Simulation summary

wurtzite Ga$_{0.75}$Sc$_{0.25}$N containing 16.7 at.% aluminum relative to total cations, σ = 0, single SQS configuration, Ga$_{28}$Sc$_{12}$Al$_8$N$_{48}$ / r²SCAN (remark: not checked against measurements) / electromechanical coupling kt²: 7.9 %
gas-phase formation of MoO(CH$_3$)Cl$_3$ and Al(CH$_3$)$_2$Cl from MoOCl$_4$ and Al(CH$_3$)$_3$ via ligand exchange / transition-state theory with Eckart tunneling on PBE0-D3(BJ)//ωB97X-D3(BJ) (remark: not checked against measurements; overstated, as the saddle lies below the reactants) / log10 of the rate constant in cm³ molecule⁻¹ s⁻¹ (100 °C, high-pressure limit): -10.7 / log10 of the rate constant in cm³ molecule⁻¹ s⁻¹ (200 °C, high-pressure limit): -11.7 / log10 of the rate constant in cm³ molecule⁻¹ s⁻¹ (300 °C, high-pressure limit): -12.3 / log10 of the rate constant in cm³ molecule⁻¹ s⁻¹ (400 °C, high-pressure limit): -12.7
hydrolysis of the Si–N bond in the silicon nitride cluster model Si(NHSiH$_3$)(NH$_2$)$_2$-NHSiH$_3$ by water in aqueous solution, 3 additional explicit water molecules, pure water, associative mechanism / r²SCAN-D4/SMD//B3LYP-D4 (remark: this method missed its lab check; in ωB97M-V/SMD it lies below a neighboring minimum, so is no barrier from that side) / Gibbs energy of the third transition state relative to the separated reactants (H transfer, 25 °C): 17.8 kJ/mol / Gibbs energy of the fourth transition state relative to the separated reactants (Si-N breaks, 25 °C): 8.9 kJ/mol
sinoite (disilicon dinitride oxide), defect pair of B substituting for Si and a N vacancy, charge 0, C1 symmetry, local vibrational mode: the highest of 2, mainly a stretch of O-B / HSE06 at r²SCAN's lattice (remark: its lab check passed, but had no case like this; may lie within the host's longitudinal optical band) / harmonic wavenumber: 1265 cm-1